crystal & symmetry & functional & result \\
\hline
EuAl2Si2O8 & P-3c1 & r²SCAN shifted to the HSE06 gap & long-wavelength refractive index 1.56; high-frequency dielectric constant ε∞ 2.44; refractive index n (λ = 589 nm) 1.58; long-wavelength birefringence 0.005; birefringence value (Δn) at λ = 589 nm 0.005; νd 56 \\
MnCl2·2H2O & C2/m & DFT-HSE06 & calculated E_gap 5.4 eV \\
Sr3Pd2P4 & C2/m & DFT-r2SCAN & plasma frequency 3.17 eV; RMS Fermi velocity 4.82 ×10⁵ m/s; ρ0λ product 27.7 ×10⁻¹⁶ Ω m²; lowest free-carrier plasma energy 1.49 eV; largest intraband plasma frequency 4.49 eV; product of resistivity and electron mean free path along the most favourable axis 16.5 ×10⁻¹⁶ Ω m² \\
BaTa2S6 & C2/m & r²SCAN+rVV10 & shear modulus μ 17.7 GPa; elastic modulus 46.5 GPa; Poisson ratio (ν) 0.32; theoretical density 4.82 g/cc; bulk modulus (K) 39.2 GPa; universal anisotropy index A^U 2.4 \\